DFT results

Formula  System  Theory  Remark  C_Q (e²qQ/h) of ¹⁷O [MHz]  Asymmetry parameter of the nuclear quadrupole interaction
amorphous InGaZnO4 (cooled at 270 K/ps)  O atom (neighbours Zn at 1.92 Å (which has 4 O), Ga at 1.99 Å (5 O), In at 2.05 Å (4 O), Zn at 2.14 Å (5 O); 1.76 Å from the defect) at an O vacancy (charge +2; the missing O was bonded to 2 In and 2 Zn; nearest metals Zn at 1.6 Å, Zn at 1.9 Å, In at 2.5 Å, In at 2.6 Å and Ga at 3.0 Å)  DFT-r2SCAN  such values missed their lab check; a learned potential made the glass; includes a lasting rearrangement of the glass  -2.42  0.40